{"formula": "a-InGaZnO4 cooled at a rate of 270 × 10¹² K/s", "case": "In atom (bonded to 6 O; 3.39 Å from the defect) at interstitial H (charge -1; as H on metal; nearest metals Ga at 1.7 Å, Ga at 1.8 Å, Ga at 2.5 Å, In at 2.8 Å and Ga at 3.2 Å)", "xc": "LAK on r²SCAN geometries", "remark": "such values missed their lab check, which had only other elements; a learned potential made the glass; usually not the lowest form at this charge; includes a lasting rearrangement of the glass", "quadrupole coupling C_Q of ¹¹⁵In [MHz]": -196}